First-principles data

r²SCAN+rVV10 predicts that K3NpTi2Te6 [C2/m] has a magnitude of the Np spin magnetic moment with spin-orbit coupling of 3.62 μ_B, a magnitude of the Ti spin magnetic moment with spin-orbit coupling of 1.02 μ_B and a total spin magnetic moment with spin-orbit coupling of 5.89 μB per formula unit.
r²SCAN+U+rVV10 gives AuVI<sub>6</sub> [C2/m, #12] a magnitude of the V spin magnetic moment with spin-orbit coupling of 2.05 μ_B.